When Ca₃VN₃ (010) (Cmcm)/WSe₂ (0001) (P6₃/mmc) is calculated with r2SCAN+rVV10, the work of separation per unit area is 0.572 J/m², the d_min (film–substrate) is 3.09 Å and the potential step due to the interface dipole is -1.72 eV.
When P6/mmm LaCu2(0001) on I41/amd TiO2(101) is calculated with r2SCAN+rVV10 with HSE06 band edges (remark: this method failed a lab check: a barrier's change between two metals on one substrate), the electron injection barrier is 0.0355 eV and the hole injection barrier is 3.56 eV.
When Fm-3m YH2(111) on Fm-3m Cu(111) is calculated with r2SCAN+rVV10, the work of separation per unit area is 2.10 J/m², the d_min (film–substrate) is 1.80 Å and the ΔΦ (YH₂ relative to Cu) is -2.06 eV.
We ran r2SCAN+rVV10 on GeO₂ (100) (P4₂/mnm)/Bi₄Si₃O₁₂ (110) (I4̄3d) and found that its work of separation per unit area is 0.775 J/m², its d_min (film–substrate) is 1.80 Å and its potential step due to the interface dipole is 1.12 eV.
When Pm-3n Nb3Au(110) on R-3m NaInSe2(01-12) is calculated with r2SCAN+rVV10, the d_min (film–substrate) is 2.57 Å and the potential step due to the interface dipole is -0.411 eV.
We ran HSE06 with r2SCAN's spin-orbit shift on the phosphorene/InSe vdW heterojunction and found that its computed band gap Eg of InSe is 2.39 eV and its computed band gap Eg of phosphorene is 1.55 eV.
When TiAl(101) on ThO2(111) (fluorite structure) is calculated with r2SCAN+rVV10 with HSE06 band edges, the electron injection barrier is 1.69 eV.
When Ca₂SnO₄ (101) (Pbam)/CaF₂ (110) (Fm3̄m), fit 2 is calculated with r2SCAN+rVV10, the work of separation per unit area is 1.13 J/m², the d_min (film–substrate) is 2.22 Å and the potential step due to the interface dipole is 0.414 eV.
We ran r2SCAN+rVV10 on P4/mmm TaRu(101) on Cc Cu2SiSe3(010) and found that its d_min (film–substrate) is 2.37 Å and its potential step due to the interface dipole is 0.122 eV.
We ran r2SCAN+rVV10 on TiRu (110) (Pm3̄m)/SrBi₂O₄ (100) (C2/m) and found that its d_min (film–substrate) is 1.87 Å and its potential step due to the interface dipole is 2.62 eV.
We ran r2SCAN+rVV10 on Fd-3m NdMg2(111) on I41/amd TaBO4(100) (remark: this method failed a lab check: work of separation) and found that its work of separation per unit area is 2.46 J/m².
When GeNbTe₆ in C2/m is calculated with r²SCAN, the maximum local magnetic moment is 0.22 μ_B, the Js is 0.00 T, the magnitude of the spin polarization at the Fermi level is 0.00 % and the E(lowest non-FM order) − E(FM) is -5 meV per magnetic atom.